First-principles data

Q: What does PBEsol give for a MnNiTe2(11-20) slab [R-3m] (5.7 Å slab)?
A: The surface energy γ is 0.67 J/m².

Q: What does PET-MAD-S 1.6 (machine-learned potential) give for the point defect P_N (next to 3 Ti and 3 Zr) in HfZrTiN3 [P3m1] (1 out of 12)?
A: The substitution energy E_sub is 2.92 eV.

Task: estimate the LDA result for a NiAs-type NiSb(11-20) slab (5.9 Å slab).
Answer: density of states N(E) averaged over approximately E_F ± 0.4 eV 0.693 states/eV per atom

Task: estimate the HSE06 result for Ti2Cl3Br3 [R3].
Answer: magnetization M 0.25 μ_B/atom

Task: estimate the PBEsol result for a Cu2InAl3(110) slab [Fmm2] (8.6 Å slab).
Answer: WF 4.28 eV

Q: What does rev-vdW-DF2 give for Nb2Sn2S5Se3 [Cm]?
A: The lattice parameter a is 24.34 Å, the cell parameter along the b axis is 3.600 Å, the unit-cell parameter c is 6.640 Å, the mass per unit volume is 4.843 g cm⁻³, the mean nearest-neighbour distance is 2.519 Å and the conventional unit-cell parameter β is 104.8 deg.

Q: What does PBE give for HgCd2SeTe2 [I-4m2]?
A: The average volume per atom is 34.3 Å³/atom.

Task: estimate the LDA result for Zn3STe2 [I-4m2].
Answer: harmonic average of the effective mass of holes over crystal directions 0.209 m_e

Q: What does PW91 give for the point defect V_K⁰ in KH3F4 [R-3c] (relative to the pure elements, supercell of 32 atoms) (remark: doubtful: it includes the strain energy of another functional's geometry)?
A: The E_form is 8.16 eV.

Q: What does WC give for WTaSeTe3 [Pm]?
A: The formation energy from the elements is -0.25 eV/atom.

Q: What does PBEsol give for AlGaAs2 [Cm]?
A: The calculated largest energy gap near the Fermi level is 0.875 eV and the calculated electronic gap between occupied and empty levels is 0.875 eV.

Task: estimate the MS2 result for WSiC2 [P3m1].
Answer: density of states N(E) averaged over approximately E_F ± 0.4 eV 0.290 states/eV per atom

Task: estimate the PBE result for a neutral Te vacancy (next to 4 Te and 2 Zr) in a sheet of ZrTe5 (36-atom cell, Zr-rich) (remark: doubtful).
Answer: E_form 1.03 eV

Task: estimate the PBEsol result for the point defect V_Al⁰ (site 2 of 3) in GaAl3O6 [R3] (cell size N_atoms = 40).
Answer: mean outward NN displacement Δr around the defect 0.177 Å and maximum host-atom displacement 0.229 Å

Q: What does PBEsol give for BaAlSi [P-6m2]?
A: The average volume per atom is 27.0 Å³/atom.

Task: estimate the PBE result for BaSrHfZrO6 [I-4].
Answer: max. Γ phonon freq. (computed cell) 777.8 cm⁻¹